{"formula": "erbium oxysulfide (Er₂O₂S)", "sg": "P3̄m1", "xc": "r2SCAN meta-GGA", "Fröhlich αe": 1.67, "electron Fröhlich polaron binding energy E_pol [meV]": 99.3, "mp* (large electron polaron) [m_e]": 0.896, "hole Fröhlich coupling constant α": 2.33, "large hole polaron binding energy [meV]": 140.7, "mean longitudinal optical phonon energy ħω_LO [meV]": 58}
{"formula": "strontium gallate (SrGa₂O₄)", "sg": "Pnma", "xc": "r2SCAN meta-GGA", "Fröhlich αe": 1.38, "electron Fröhlich polaron binding energy E_pol [meV]": 101.5, "mp* (large electron polaron) [m_e]": 0.390, "mean longitudinal optical phonon energy ħω_LO [meV]": 72, "high-frequency relative permittivity used in polaron modelling": 4.05, "static relative permittivity εs entering the polaron model": 15.2}
{"formula": "Ge₂O₃F₂", "sg": "C2/c", "xc": "r2SCAN meta-GGA", "Fröhlich αe": 1.76, "electron Fröhlich polaron binding energy E_pol [meV]": 126.8, "mp* (large electron polaron) [m_e]": 0.469, "hole Fröhlich coupling constant α": 7.19, "mean longitudinal optical phonon energy ħω_LO [meV]": 71, "high-frequency relative permittivity used in polaron modelling": 3.43}
{"formula": "Er₇In₉O₂₄", "sg": "R3̄", "xc": "DFT-LDA", "Fröhlich αe": 1.10, "electron Fröhlich polaron binding energy E_pol [meV]": 76.6, "mp* (large electron polaron) [m_e]": 0.367, "high-frequency relative permittivity used in polaron modelling": 4.42, "static relative permittivity εs entering the polaron model": 11.8, "mean longitudinal optical phonon energy ħω_LO [meV]": 69}